DFT results

Formula  Symmetry  Case  Method  Remark  Result  experiment
Ba$_2$OTe  P3m1, trigonal  -  GLLB-SC  -  mean electron effective mass 0.43 m_e  -
Ge$_8$SSe$_4$Te$_3$  Pm, monoclinic  -  rev-vdW-DF2  -  lattice constant a 8.644 Å; lattice constant b 4.031 Å; lattice constant c 11.50 Å; density 5.438 g/cm³; mean distance to the nearest neighbour 2.616 Å; β of the conventional cell 90.12 °  -
W$_2$Se$_3$Te  P$\bar{3}$m1, trigonal  -  LDA  doubtful: it includes the strain energy of another functional's geometry  energy relative to the P3m1 order with 6% unlike pairs 1.422 meV/atom  -
BiSbTe3  -  sheet  PBEsol+D3  doubtful  electron affinity 4.3 eV  -
zinc-blende ZnS  F$\bar{4}$3m, cubic  -  r²SCAN  doubtful: it includes the strain energy of another functional's geometry  energy relative to the R3m (form 1) structure -0.72 meV/atom  -
MgPbTi2O6  I4mm  -  PBE  -  density 5.114 g/cm³; mean distance to the nearest neighbour 1.940 Å; lattice constant a 5.369 Å; lattice constant c 9.532 Å; mean distance from the Mg site to its 4 nearest neighbours 2.021 Å  -
Al$_5$P$_2$As$_3$  R3m, rhombohedral  +1% biaxial strain in the (0001) plane  GFN1-xTB (tight binding)  -  energy relative to the unstrained cell 1.859 meV/atom; mean in-plane stress, positive in tension 1.364 GPa  -
HfTi$_3$N$_4$  C2/m, monoclinic  -  PBEsol  -  lattice constant a 10.05 Å; lattice constant b 3.039 Å; lattice constant c 10.51 Å; density 7.946 g/cm³; mean distance to the nearest neighbour 2.098 Å; β of the conventional cell 99.94 °  -
KYS$_2$  R$\bar{3}$m, rhombohedral  -  GW (G₀W₀@PBEsol)  -  calculated smallest direct gap 4.568 eV  -
8H-SiC  P63mc  +2% biaxial strain in the (0001) plane  HSE06@PBE  -  calculated band gap 2.6 eV  unstrained SiC (8H, P63mc): band gap = 2.86 eV (indirect, exciton gap)
KAlSiO4  P31c  -3% biaxial strain in the (0001) plane  PET-OMat-S (machine-learned potential)  -  energy relative to the unstrained cell 10.73 meV/atom; mean in-plane stress, positive in tension -4.028 GPa  -
SrAl$_2$HfO$_6$  Imm2, orthorhombic  -  HSE06@PBE  -  calculated band gap 5.9 eV  -